Simulation summary

formula	space group	case	method	remark	result
hydrogen-covered silicon (111) surface	-	reaction Si2H6(g) + H* → SiH3* + SiH4(g) (exchange with a surface group; the molecule's Si atom gives one of its own H atoms to the leaving group, and takes the surface's) at a surface Si atom, 1.15 nm² cell	r2SCAN+rVV10	not checked against measurements; a higher saddle may lie on the way	activation barrier (from the adsorbed state) 1.75 eV; transition-state energy (relative to the separated reactants) 1.56 eV; reverse barrier (from the adsorbed products) 1.98 eV; overall barrier (largest rise from any state to a later one, desorption included) 1.75 eV
InGaZnO₄	#10	V_In, with its cations ordered, in its lowest form at each charge	r²SCAN	a doubtful state; the supercell may bias an open shell's anisotropy; not checked against measurements	slope of the formation energy with tensile biaxial strain in the (001) plane (charge 0) 66 meV/%; slope of the formation energy with tensile strain under uniaxial stress along [100] (charge 0) 21 meV/%
Ga₂O₃ in the amorphous state	-	O atom (neighbours Ga at 1.83 Å (which has 4 O), Ga at 1.99 Å (5 O), Ga at 2.09 Å (5 O), Ga at 2.09 Å (5 O)), defect-free, quenched sample 3, 1 eV broadening, energy scale calibrated to ZnO's measured peak	r2SCAN with a full core hole	not checked against measurements; a learned potential made the glass	peak cross-section of the O K-edge absorption (1st of 2 peaks) 1.28 Mb; peak cross-section of the O K-edge absorption (2nd of 2 peaks) 0.97 Mb
the reaction RuCl2(CO)3(g) + CH3OH(g) → Ru(s) + HCHO(g) + 3 CO(g) + 2 HCl(g)	-	-	rev-vdW-DF2	this method missed its lab check, putting depositions too far uphill	electronic reaction energy 3.39 eV; reaction free energy with each gas at 1 bar (200 °C) 0.37 eV; reaction free energy with each gas at 1 bar (300 °C) -0.16 eV; reaction free energy with each gas at 1 bar (400 °C) -0.69 eV
the gas-phase dissociation IrMeF → IrMe + F	-	-	B2GP-PLYP-D3(BJ)//ωB97X-D3(BJ)	not checked against measurements; a ground state's spin is unsure	bond dissociation energy at 0 K 4.00 eV
Hf₀.₅Zr₀.₅O₂:Mn (Pca2₁, 3.12% cation-site substitution, 1.56% of O sites vacant for charge balance)	-	stress-free, one quasi-random Zr16Hf15MnO63 cell, uniform polarization reversal with oxygen crossing the cation planes, through Pbcm	GGA-PBEsol	not checked against measurements	switching barrier 145.9 meV per formula unit; energy of the reversed state relative to the start, with the dopants left in place 0.5 meV per formula unit; spontaneous polarization (half the charge switched along c) 65.9 μC/cm²
cleavage of free GeF₂(OH)₂⁺ into GeF₂(OH) and OH with the charge remaining on GeF₂(OH)	-	-	ωB97M-V//ωB97X-D3(BJ)	not checked against measurements	dissociation energy at 0 K 1.62 eV
amorphous MoO₃ with 4.1 OH/nm² (model of the native oxide on Mo)	-	reaction O-H* + Mo(NtBu)2(NMe2)2 → O-Mo(NtBu)2(NMe2)* + HNMe2 (Mo(NtBu)2(NMe2)2 = bis(tert-butylimido)bis(dimethylamido)molybdenum), 1.46 nm² cell, gas at 10 Pa	transition-state theory on r2SCAN+rVV10	this method missed its lab check on sticking probabilities; an upper limit; no saddle was found; one patch of a glass that a learned potential made	log10 of the reaction probability per collision (250 °C) 0.0